First-principles data

Experimentally, BN (h-BN, P63/mmc) has a band gap of 6.1 eV. At the HSE level, BN (#42) shows a calculated VBM–CBM gap of 4.64 eV. According to HSE, the La₄Pd₂Sn₅ (110) surface (#12) (film thickness 8.6 Å) has a calculated VBM–CBM gap of 0.00 eV. At the HISS level, GaB4As5 (Imm2) shows a calculated VBM–CBM gap of 1.37 eV. According to GW (G0W0@r²SCAN), Tl2MnBr2Cl4 (I4/mmm) has a calculated VBM–CBM gap of 2.13 eV. According to HISS, CaYO2Cl (C2/m) has a calculated VBM–CBM gap of 6.29 eV. At the HSE12 level, the La₂AsTe (10-10) surface (#166) (film thickness 11.4 Å) shows a calculated VBM–CBM gap of 0.00 eV. According to HSE, the (101) surface of CuInSn (P42/mmc) (3.6 Å film) has a calculated VBM–CBM gap of 0.00 eV. According to HSE, the Rh₄Pt₅Zn (101) surface (#123) (film thickness 10.8 Å) has a calculated VBM–CBM gap of 0.00 eV. At the HISS level, the MgNb₂S₄ (001) surface (#58) (film thickness 5.0 Å) shows a calculated VBM–CBM gap of 0.80 eV. At the WC level, the PbSe₂ (100) surface (#140) (film thickness 12.8 Å) shows a calculated VBM–CBM gap of 0.00 eV. At the HSE level, a slab model of the (100) surface of W₂Pt₄Ni₃ (with a thickness of about 8 Å, orientation given in the ordered crystal's own axes) shows a calculated VBM–CBM gap of 0.00 eV. According to HSE, CsLiCdO₂ (#2) has a calculated VBM–CBM gap of 2.91 eV. At the r²SCAN level, a (11-20) film of Mn2ZnC (about 8 Å thick (on the ordered crystal's own axes)) shows a calculated VBM–CBM gap of 0.00 eV. According to GGA-PBEsol, a (10-10) film of MgCd2S3 (about 10 Å thick ({211} on the underlying cubic axes), with Zn for the outermost Cd) has a calculated VBM–CBM gap of 1.03 eV. At the HSE level, the Ba₂Pt₃Zn₆ (10-10) surface (#189) (film thickness 13.5 Å) shows a calculated VBM–CBM gap of 0.00 eV. According to BEEF-vdW, the Ti₃Cu₂O (001) surface (#213) (film thickness 10.0 Å) has a calculated VBM–CBM gap of 0.00 eV. According to r²SCAN+rVV10, a freestanding sheet of ZrPt₂Se₅Te (#8) (layer number N = 1) has a calculated VBM–CBM gap of 0.88 eV. According to LDA (VWN), the Sc₄HfAl₂ (0001) surface (#166) (film thickness 7.3 Å) has a calculated VBM–CBM gap of 0.00 eV. At the GGA-PBEsol level, Sr₃Zr₂PbO₉ (#164) shows a calculated VBM–CBM gap of 3.28 eV. According to HSE, the BaCu₂Sb₂ (100) surface (#129) (film thickness 4.6 Å) has a calculated VBM–CBM gap of 0.00 eV. In the lab, bulk Ga2O3 (α, corundum, R-3c) shows a band gap of 5.1 eV. According to HSE06@PBE, the α-Ga₂O₃ (0001) surface (#167) (film thickness 6.7 Å) has a calculated VBM–CBM gap of 4.72 eV. At the HSE level, the Ag₃AuS₂ (010) surface (#72) (film thickness 12.7 Å) shows a calculated VBM–CBM gap of 2.10 eV. At the r²SCAN level, BaIrAl₂In₂ (#26) shows a calculated VBM–CBM gap of 0.00 eV. According to HSE12s, the TiTaO₄ (010) surface (#14) (film thickness 9.4 Å) has a calculated VBM–CBM gap of 2.26 eV. At the r²SCAN level, the YZrCu₂Ga₂ (11-20) surface (#187) (film thickness 8.5 Å) shows a calculated VBM–CBM gap of 0.00 eV. At the HSE level, the WCo₃Al₂ (110) surface (#123) (film thickness 5.8 Å) shows a calculated VBM–CBM gap of 0.00 eV. According to HSE, the GaAlSb₂ (100) surface (#31) (film thickness 8.7 Å) has a calculated VBM–CBM gap of 1.62 eV. According to GAM, the (10-10) surface of AmCl3 (P63/m) (12.7 Å film) (remark: doubtful) has a calculated VBM–CBM gap of 0.00 eV. At the HSE12s level, MnRuCoSn (#216) shows a calculated VBM–CBM gap of 0.00 eV. At the HSE level, TiPtNiZn (#119) shows a calculated VBM–CBM gap of 0.00 eV. In the lab, Co3Si (phase not stated) shows a band gap of 0 eV (metallic, no gap). At the HSE level, Co₃Si (#140) shows a calculated VBM–CBM gap of 0.00 eV. At the HSE12 level, Ca₄PbTe₅ (#139) shows a calculated VBM–CBM gap of 1.87 eV.